NiCoB2 (P2_1/m), (001) slab, 16.0 Å slab by LDA -> electronic DOS in a window of about ±0.2 eV centered on the Fermi energy 0.486 states/eV per atom
ordered Zr0.5Hf0.5N (P4/mmm), (110) slab, 6.8 Å slab by PBE -> electronic DOS in a window of about ±0.2 eV centered on the Fermi energy 0.341 states/eV per atom
W2B (I4/mcm), (101) slab, 3.6 Å slab by PBEsol -> electronic DOS in a window of about ±0.2 eV centered on the Fermi energy 0.704 states/eV per atom
RhCo (Pmmn) by LDA -> electronic DOS in a window of about ±0.2 eV centered on the Fermi energy 1.424 states/eV per atom, average Fermi velocity 2.703 10⁵ m/s, spin polarization ratio near the Fermi energy 8.37 %, modulus of rigidity (Hill average) 121.8 GPa, polycrystalline Young's modulus (Hill) 317.8 GPa, highest spin moment of any atom 1.445 Bohr magnetons
TiBr3 (R-3) by LDA -> electronic DOS in a window of about ±0.2 eV centered on the Fermi energy 0.719 states/eV per atom, spin polarization ratio near the Fermi energy 99.77 %, highest spin moment of any atom 1.058 Bohr magnetons
theta-TaN (P-6m2), (11-20) slab, 10.3 Å slab by LDA -> electronic DOS in a window of about ±0.2 eV centered on the Fermi energy 0.439 states/eV per atom
FeB-type TiSi, (001) slab, 10.0 Å slab by WC -> electronic DOS in a window of about ±0.2 eV centered on the Fermi energy 0.866 states/eV per atom
Heusler MnNi2Ge, (110) slab, 8.1 Å slab by LDA -> electronic DOS in a window of about ±0.2 eV centered on the Fermi energy 0.624 states/eV per atom, spin polarization ratio near the Fermi energy -21.66 %, highest spin moment of any atom 4.129 Bohr magnetons
Ni2SSe (P4mm), sheet, 1 layer by rev-vdW-DF2 -> electronic DOS in a window of about ±0.2 eV centered on the Fermi energy 1.274 states/eV per atom
PdS2 (Pbca), (010) slab, 8.4 Å slab by LDA -> electronic DOS in a window of about ±0.2 eV centered on the Fermi energy 0.332 states/eV per atom
MnCuCdAl (P4mm), (110) slab, 4.0 Å slab by PBEsol -> electronic DOS in a window of about ±0.2 eV centered on the Fermi energy 0.805 states/eV per atom, spin polarization ratio near the Fermi energy -31.31 %, highest spin moment of any atom 3.307 Bohr magnetons
YGa2, (11-20) film, about 8 Å thick by optB88-vdW (remark: doubtful) -> electronic DOS in a window of about ±0.2 eV centered on the Fermi energy 0.749 states/eV per atom
SrAg2, (110) film, ~8 Å thick, outermost Ag replaced by Zn by r2SCAN (remark: doubtful) -> electronic DOS in a window of about ±0.2 eV centered on the Fermi energy 0.456 states/eV per atom
O1-LiTiS2, (10-10) slab, 5.9 Å slab by PBE -> electronic DOS in a window of about ±0.2 eV centered on the Fermi energy 0.769 states/eV per atom
BaLu2Zr (P-6m2), (11-20) slab, 3.5 Å slab by PBE -> electronic DOS in a window of about ±0.2 eV centered on the Fermi energy 1.623 states/eV per atom
TaC, (001) film, about 13 Å thick, with Mo for the outermost Ta by PBEsol -> electronic DOS in a window of about ±0.2 eV centered on the Fermi energy 0.430 states/eV per atom